ordered Hf0.5Zr0.5O2 (space group Pc), substitutional Fe on the Hf site (Fe(Hf)), polar orthorhombic phase, Hf and Zr in alternate (001) planes, charge -1, spin 5/2, about C1 symmetry, nucleus: O with 1 Fe at 2.01 Å and 2 Zr at 2.02 to 2.15 Å, 2.01 Å from the atom with the most spin | r²SCAN on HSE06 geometries (remark: in a test radical the isotropic part was over 25% off the all-electron value) | isotropic ¹⁷O hyperfine coupling a -13.9 MHz | axial ¹⁷O hyperfine coupling b (A∥ = a + 2b) -3.32 MHz
gaseous Pt(OH), name: hydroxoplatinum | ωB97X-D3(BJ) | zero-point energy 0.329 eV
splitting of chemisorbed CH3N(CH3)CH2CH(CH2)O into adsorbed CH3N(CH3)CH2CHCH2 and an oxygen adatom on Al-terminated θ-CuAl2(001) | r²SCAN+rVV10//rev-vdW-DF2 (remark: the same calculation in rev-vdW-DF2 missed its lab check; the surface itself rearranges) | activation barrier from the adsorbed reactant 0.42 eV
polar o-ZrO2 with 6.25% of the cations replaced by Sc and 1.56% of the O sites left vacant as compensation, (111) film at -2% biaxial strain, one quasi-random Zr30Sc2O63 cell, uniform polarization reversal through the tetragonal structure | r²SCAN+rVV10 (remark: not checked against measurements) | energy of the reversed state relative to the start, with the dopants left in place 0.8 meV per formula unit | spontaneous polarization (half the charge switched along c) 52.7 μC/cm² | spontaneous polarization (normal to the film) 31.4 μC/cm²
pair of bare Ir(111) and, as its reference, amorphous HfO2 with 6.7 OH/nm², initial uptake of MoO2Cl2 with no inhibitor, precursor at 10 Pa | transition-state theory on r²SCAN+rVV10 (no better than guessing on published processes) (remark: this method missed its lab check on sticking probabilities; first steps on ideal surfaces, not a film's selectivity; one patch of a glass that a learned potential made; this approach missed its lab check on selectivity; uptake on Ir(111) may be too high) | log10 of the uptake rate on Ir(111) over that on HfO2 (250 °C) 0.0 | log10 of the uptake rate on Ir(111) over that on HfO2 (400 °C) 0.0
beta-Ga2O3 (space group C2/m), substitutional Te on the O site (Te(O)), on the O site with 4 Ga neighbours at a mean 2.01 Å, net spin 0 μB at charge +6 and 1 μB at charge +5, in a metastable form at charge +5 | HSE (remark: it has rearranged away from the named sites; the same atoms are lower as another defect; one charge is never the lowest (negative U); an unsure charge correction; one vibration describes it poorly; from an extrapolated curve; such barriers missed their lab check, and real ones can be far lower) | classical capture barrier from the configuration-coordinate curves (electron capture at charge +6) 0.10 eV | Marcus capture barrier (electron capture at charge +6) 0.03 eV
clean Co(0001) surface, reaction HfCl4 → HfCl3* + Cl*, 0.84 nm² cell | RPBE//r²SCAN+rVV10 (remark: r2SCAN+rVV10 missed its lab check on barriers) | activation barrier (from the adsorbed state) -0.04 eV | transition-state energy (relative to the separated reactants) 0.07 eV
clean Ru(0001) vs. SiOCH modelled as methylated a-SiO2 with 2.8 Si-CH3/nm² and 1.4 OH/nm², initial uptake of tricarbonyl(trimethylenemethane)ruthenium after the inhibitor 3-hexyne (100 Pa; a full layer wherever it stays), precursor at 10 Pa | transition-state theory on rev-vdW-DF2//r²SCAN+rVV10 (no better than guessing on published processes) (remark: this method missed its lab check on sticking probabilities; first steps on ideal surfaces, not a film's selectivity; one patch of a glass that a learned potential made; the slab may have a lower form; this approach missed its lab check on selectivity; uptake on Ru(0001) is rough; uptake on SiOCH may be too low) | log10 of the uptake rate on Ru(0001) over that on SiOCH (150 °C) -13.8
amorphous SiO2 with 2.1 OSiMe3 and 2.1 OH per nm², O atom (in CH2O2; bonded to C, and to Si of the surface) of reacted HCOOH (turned into C2H5O2 (with CH3 from the slab, on Si)), coverage 0.69 per nm² | PBEsol ΔSCF on r²SCAN+rVV10 geometries (remark: not checked against measurements; one small patch, and a learned potential made the glass; the surface is metastable, as it has a lower form; other products may be lower) | core-level O 1s binding-energy shift (relative to O bonded to C in gaseous HCOOH) -2.28 eV
amorphous form of InGaZnO4, O atom (bonded to 2 In and 1 Ga; 3.11 Å from the defect) at an O vacancy (charge 0; the missing O was bonded to 3 In and 1 Zn; nearest metals Zn at 1.6 Å, In at 2.0 Å, In at 2.3 Å, In at 2.5 Å and Zn at 3.0 Å) | r²SCAN (remark: such values missed their lab check; a learned potential made the glass) | quadrupole coupling C_Q of ¹⁷O 4.53 MHz | field-gradient asymmetry η 0.51
gaseous Zn(NEt2)2, name: bis(diethylamido)zinc | binary-encounter-Bethe (BEB) theory on Hartree-Fock orbitals with an ωB97M-V threshold (remark: not checked against measurements) | total electron-impact ionization cross section at 8 eV 0.282 Å² | total electron-impact ionization cross section at 10 eV 1.19 Å² | total electron-impact ionization cross section at 12 eV 2.02 Å² | total electron-impact ionization cross section at 15 eV 4.29 Å² | total electron-impact ionization cross section at 20 eV 10.1 Å² | total electron-impact ionization cross section at 30 eV 19.1 Å²
hexagonal Ta2N (space group P-31m), r2SCAN structure | r²SCAN | ballistic conductance per area (across the (0001) plane) 0.624 ×10¹⁵ S/m² | ballistic conductance per area (across the (10-10) plane) 0.349 ×10¹⁵ S/m² | ballistic conductance per area (across the (11-20) plane) 0.357 ×10¹⁵ S/m² | ballistic conductance per area (across the (10-11) plane) 0.484 ×10¹⁵ S/m²
clean Cu(111) surface, reaction Hf(MeCp)2Me(OMe) → Hf(MeCp)2(OMe)* + Me* (Hf(MeCp)2Me(OMe) = methoxo(methyl)bis(methylcyclopentadienyl)hafnium) at a full inhibitor layer of acetic acid (bound by AcOH → C2H3O2* + ½ H2; 6.7 per nm²), 1.48 nm² cell | optB88-vdW//r²SCAN+rVV10 (remark: not checked against measurements; a product has no bond to the surface, and might desorb; the inhibitors move aside, over an unknown barrier) | reaction energy (from the separated reactants to the adsorbed products) 0.85 eV
AlSb (space group F-43m), (111) coherent twin boundary, a rotation twin, under 3% tensile strain along the plane's normal, counting the work against that constant stress, repeated every 36 Å | HSE06 on r²SCAN geometries (remark: not checked against measurements) | calculated band gap without the fault 1.674 eV
Mo(NtBu)2(NMe2)2 adsorbed on β-Si3N4(0001) with 6.0 F and 6.0 NH per nm², coverage 0.67 per nm², intact | ωB97M-V//r²SCAN+rVV10 (remark: not checked against measurements) | adsorption energy (negative if bound) -0.83 eV
porous organosilicate glass (SiCOH) with a CH3:Si ratio of 2:3 (Si27C18O45H54 model), one CO molecule | transition-state theory on r²SCAN+rVV10 (remark: not checked against measurements; the glass is a bond-switching model; uncertain by an order of magnitude or more; a real film may be far more permeable; in some cells what the saddle joins is unconfirmed, or a lower path may be missing, or the top is approximate, as no saddle converged, or the gas only turns or shifts at the saddle) | log10 of the permeability in mol/(m s Pa) (dilute gas, 25 °C, median over 5 cells) -11.7 | log10 of the permeability in mol/(m s Pa) (dilute gas, 200 °C, median over 5 cells) -12.1 | log10 of the permeability in mol/(m s Pa) (dilute gas, 400 °C, median over 5 cells) -12.3
gas-phase reaction TeH(NCO) → TeH + NCO | a collision-limit estimate on r²SCAN-D4//PBE0-D3(BJ) (remark: not checked against measurements; spin-orbit coupling is treated only roughly) | log10 of an upper bound on the high-pressure rate constant in s⁻¹ (200 °C) -8.3 | log10 of an upper bound on the high-pressure rate constant in s⁻¹ (300 °C) -4.0 | log10 of an upper bound on the high-pressure rate constant in s⁻¹ (400 °C) -0.9
La-doped wurtzite AlN with La on 16.7% of cation sites, filling adjacent (0001) planes one after another, stress-free, Al40La8N48 cell | r²SCAN+rVV10 | longitudinal sound speed along c at open circuit 8.45 km/s
wurtzite CdSe, substitutional B on the Se site (B(Se)), in the growth that favours it most, with chemical potentials relative to the elements of 0 eV for B and -1.45 eV for Se | r²SCAN+rVV10 with HSE06 band edges (remark: not checked against measurements) | formation energy with Fermi level at valence band top (charge +3) 1.90 eV | formation energy with Fermi level at valence band top (charge +2) 2.83 eV | formation energy with Fermi level at valence band top (charge +1) 3.63 eV | formation energy with Fermi level at valence band top (charge 0) 4.29 eV | formation energy with Fermi level at valence band top (charge -1) 5.33 eV | formation energy with Fermi level at valence band top (charge -2) 7.12 eV
theta-Al2O3, H in an interstitial position (H(i)), in the lowest form on its migration path | HSE (remark: not checked against measurements) | relaxation volume (charge -1, Fermi level at the valence band top) 5.6 Å³ | relaxation volume (charge -1, Fermi level at the conduction band bottom) -1.7 Å³
interstitial O in amorphous In-Ga-Zn oxide (In:Ga:Zn = 1:2:1), at a site where it rests at charge 0 as a peroxide ion, with O bonded to Zn at 2.03 Å, In at 2.17 Å, and O bonded to In at 2.18 Å, In at 2.25 Å, In at 2.52 Å | HSE (remark: a learned potential made the glass; not checked against measurements, and a related check on crystals missed; a single hole may be bound too weakly; one site in one model) | transition level below conduction band (0/-1) 1.18 eV | transition level below conduction band (-1/-2) 1.68 eV | transition level above valence band (0/-1) 1.55 eV | transition level above valence band (-1/-2) 1.05 eV
AlH(acac) adsorbed on Al-terminated RuAl(100), acac: acetylacetonate | optB88-vdW//rev-vdW-DF2 (remark: the same calculation in rev-vdW-DF2 missed its lab check) | formation energy (against Al(s), CH4(g), H2O(g) and H2(g)) 1.33 eV
Ni(CH3CH(CH3)NCHCHNC(CH3)CH3)(ads) on NiAl(110) (Al/Ni-terminated) | RPBE//rev-vdW-DF2 (remark: the same calculation in rev-vdW-DF2 missed its lab check) | formation energy (against Ni(s), CH4(g), NH3(g) and H2(g)) 10.23 eV
amorphous In-Ga-Zn oxide (In:Ga:Zn = 1:3:2), O atom (bonded to 1 In, 1 Ga and 1 Zn; 2.94 Å from the defect) at an O vacancy (charge 0; the missing O was bonded to 2 In, 1 Ga and 1 Zn; nearest metals In at 1.4 Å, Ga at 1.6 Å, In at 2.5 Å, Zn at 2.6 Å and Ga at 3.7 Å) | HSE06 on r²SCAN geometries (remark: such values missed their lab check; a learned potential made the glass) | quadrupole coupling C_Q of ¹⁷O 5.15 MHz